At the MACE-MPA-0 (machine-learned potential) level, tetragonal CuGa2Pd3 (P4/mmm, tetragonal) shows a mean atomic volume of 14.5 Å3/atom. According to vdW-DF2, tetragonal NbSiY (100) (I4/mmm, tetragonal) (3.9 Å thick film) has a WF of 2.87 eV. At the r²SCAN level, a Ga-on-Si substitution (Ga_Si) in orthorhombic Ge3SiTi2 (C222, orthorhombic) (1 in every 6 substituted) shows a D(E) averaged from about 0.4 eV below to about 0.4 eV above EF of 0.383 states/eV per atom. At the r²SCAN level, inverse Heusler CoMn2Si (F-43m, cubic) (remark: doubtful) shows a net magnetic moment μ of 0.75 Bohr magnetons per atom. At the r²SCAN level, an I-on-Cl substitution (I_Cl) in cubic Cl6NbRb2 (Fm-3m, cubic) (1 in every 24 substituted) shows an energy of substitution of 1.19 eV. At the r²SCAN level, Ga substituting for Hg (next to 4 Te) in Hg2Zn5Se2Te5 (P1) (1 in 4) shows a lattice parameter a of 4.311 angstrom, a lattice parameter b of 7.500 angstrom, a c-axis lattice parameter of 12.92 angstrom, a mean dopant–neighbour distance over the 4 closest atoms of 2.715 angstrom and a relative change in volume per atom of -0.153 %. According to GGA-PBEsol, the (100) surface of RuO2 (P42/mnm) (11.2 Å film) has an average nearest-neighbor distance of 1.917 angstrom, a film thickness t from the outermost nuclear positions of 10.88 angstrom and a shortest interatomic distance of 1.888 angstrom. According to BEEF-vdW, a Nb-on-vanadium substitution (Nb_V) in tetragonal Al5V4 (I4/mmm, tetragonal) (1 in every 12 substituted) has a D(E) averaged from about 0.4 eV below to about 0.4 eV above EF of 0.728 states/eV per atom. According to vdW-DF, a Pt-on-Ni substitution (Pt_Ni) in tetragonal GeNiPd (P4/nmm, tetragonal) (1 in every 8 substituted) (remark: doubtful: it includes the strain energy of another functional's geometry) has an energy of substitution of -0.03 eV. According to MS1, a W-on-Nb substitution (W_Nb) in tetragonal BNb4Si (P4/mcc, tetragonal) (1 in every 16 substituted) (remark: doubtful: it includes the strain energy of another functional's geometry) has an energy of substitution of 0.49 eV. At the HSE level, tetragonal N2ScY (110) (I4_1/amd, tetragonal) (6.6 Å thick film) shows a calculated direct band gap of 1.968 eV. At the HSE level, In5AlAs4P2 (P1) shows a calculated band gap of 1.16 eV.